[r2SCAN+rVV10] clean RuAl(110) surface, surface Ru atom (bonded to 6 Al and 4 Ru, and to 2 C and Ni of the adsorbate; 0.2 Å above the adsorbate-free surface's top heavy atom; one of 2 alike) beside intact adsorbed NiCp2, coverage 1.00 per nm² (remark: partly dissociated, with a bond stretched by over 18%): interatomic distance of the Ru-Ni bond (substrate to adsorbate) = 2.49 Å